Computed values

1. nitrided SiO2/4H-SiC (polar faces), C atom (bonded to 1 H at 1.09 Å, 1 C at 1.70 Å and 2 Si at 1.85 Å; 4.1 Å from the defect's centre; 0.1 Å into the amorphous SiO2 from the interface at the Si face (0001) of 4H-SiC) at an O vacancy with added 2 H (charge +2; 1.3 Å into the amorphous SiO2 from the interface at the Si face (0001) of 4H-SiC) in a stack: HSE06 hybrid DFT (remark: one small model of the interface) q_IAO(C) in the ground state -0.63 e